DFT results

[r2SCAN] apatite-type NaSr3GdP3O12F, at T = 600 K: lattice thermal conductivity (k_L) = 0.98 W m-1 K-1, isotopically pure lattice thermal conductivity = 0.98 W m-1 K-1, lattice thermal conductivity at a grain size of 100 nm = 0.94 W m-1 K-1, lattice thermal diffusivity = 0.36 mm²/s, constant-volume volumetric heat capacity ρc_v = 2.74 MJ/(m³ K), specific-heat-weighted anharmonic phonon linewidth in percent of frequency = 7.6
[PBEsol on HSE06 bands] chalcopyrite magnesium germanium diarsenide, mobile electrons: ħω_max = 39 meV
[r2SCAN] orthorhombic Pd3Ta2S8 (space group Pbam, #55): Pd-projected ⟨ω_ph⟩ = 165 cm^-1, Ta-projected ⟨ω_ph⟩ = 146 cm^-1, S-projected ⟨ω_ph⟩ = 287 cm^-1
[HSE06 with spin–orbit coupling] orthorhombic HgMgTe2 (space group Pmn21, #31), hole-type charge carriers: peak τ-scaled power factor σS²/τ at 300 K = 7.1 ×10¹⁰ W/(m K² s), peak τ-scaled power factor σS²/τ at 600 K = 17 ×10¹⁰ W/(m K² s), peak τ-scaled power factor σS²/τ at 900 K = 27 ×10¹⁰ W/(m K² s)